First-principles data

crystal; space group; functional; result
CePdSn; P6̄2m; DFT-r2SCAN; maximum local spin magnetic moment μ_spin within a sphere 1.00 μ_B
ordered Rb₀.₇₅Li₀.₂₅Pb; Cmcm; r²SCAN shifted to the HSE06 gap; "computed absorption threshold measured from the band-gap energy 0.31 eV; photon energy at which the direct absorption coefficient reaches 10 μm⁻¹ 1.27 eV; direct absorption coefficient at 589 nm 46 per μm; η_max of an ideal 0.5 μm thick solar cell (direct transitions only) 13.4 %"
Zn₃Al₄Cr₂O₁₂; C2/m; r²SCAN+U shifted to the HSE06 gap; "photon energy at which the direct absorption coefficient reaches 1 μm⁻¹ 5.63 eV; computed absorption threshold measured from the band-gap energy 0.45 eV; photon energy at which the direct absorption coefficient reaches 10 μm⁻¹ 6.43 eV; direct absorption coefficient at 589 nm 0.00 per μm; η_max of an ideal 0.5 μm thick solar cell (direct transitions only) 0.0 %"
WRh₂Pt₄; C2/m; DFT-r2SCAN; V/N 14.8 A^3/atom